Computed values

Calculations on Ba9Sr11O20 (R-3m) with DFT-r2SCAN yield a density of 5.52 g/cm³, an energy above competing phases of 23 meV/atom and a cohesive energy of 5.23 eV/atom.
With r2SCAN+U+rVV10, we obtain for MoTcCl7 (P21/c, #14) a volume of 24 Å³/atom.
Calculations on Tl2HgI4 (P21/c, #14) with r2SCAN+rVV10 yield a density of 6.41 g/cm³, an energy above competing phases of 42 meV/atom and a cohesive energy of 2.14 eV/atom.
With r2SCAN with spin-orbit coupling, we obtain for LiGeTaO5 (Cc, #9) a spin splitting at the valence edge in r2SCAN of 0.000 meV, a Rashba coefficient of the valence edge in r2SCAN of 0.01 eV Å, a spin splitting at the conduction edge in r2SCAN of 3 meV, a Rashba coefficient of the conduction edge in r2SCAN of 0.10 eV Å and a share of the conduction edge's spins on one axis in r2SCAN of 73 %.
Calculations on Ba2Tb2(CN2)5 (Cmcm, #63) with r2SCAN+rVV10 yield a density of 3.71 g/cm³ and an energy above competing phases of 69 meV/atom.
With r2SCAN+rVV10, we obtain for K2LiCrI6 (C2/m, #12) (remark: the magnetic order is undecided) a largest atomic moment of 3.16 μB, a magnetisation of 0.10 T, a size of the spin polarisation at Fermi level of 47 % and a lead of parallel spins over the best other order of 0.2 meV per magnetic atom.
With r2SCAN+rVV10, we obtain for CrTiO3 (P-1) a lead of parallel spins over the best other order of -49 meV per magnetic atom.
With DFT-r2SCAN, we obtain for ScNi2Zn3 (P6/mmm, #191) a shear modulus of 38 GPa and a Young's modulus of 103 GPa.